Computed values

Within DFT-r2SCAN, a vacancy of C next to interstitial H in 4H-SiC in P63mc (4H polytype, charge +1, on the C site with 4 Si at 1.89 Å, atom: Si with 1 H at 1.73 Å and 3 C at 1.84 to 1.88 Å, 1.7 Å from the defect) is found to have a net Bader charge on Si in the ground state of 2.56 e and a Δq_Bader(Si) relative to the pristine bulk of -0.17 e.